First-principles data

crystal	space group	system	experimental value	theory	remark	result
L10 PtMn	-	-	ordered moment = 4.3 μB (for Mn, neutron diffraction)	r²SCAN	-	density of electronic states g(E) within roughly 0.4 eV on either side of the Fermi level 0.334 states/eV per atom; maximum site-projected spin moment 4.030 μ_B
trigonal WMo2ReS8	P3m1	+1% biaxial strain in the (0001) plane	-	PBE+D3(BJ)	doubtful: the average over energy may be far from the value at the Fermi level itself, and can even change the other way	density of electronic states g(E) within roughly 0.4 eV on either side of the Fermi level 0.261 states/eV per atom
Ge$_7$C	C2/m, no. 12	biaxial ε$_∥$ = +0.75%, (001) plane	-	LDA	-	density of electronic states g(E) within roughly 0.4 eV on either side of the Fermi level 0.098 states/eV per atom; E$_{strain}$ 1.353 meV atom⁻¹; mean in-plane stress σ$_∥$ (positive = tensile) 1.371 GPa
V5B2Si	I4/mcm	+1% biaxial strain in the (001) plane	-	AM05	-	density of electronic states g(E) within roughly 0.4 eV on either side of the Fermi level 0.479 states/eV per atom; E$_{strain}$ 3.781 meV atom⁻¹; mean in-plane stress σ$_∥$ (positive = tensile) 5.308 GPa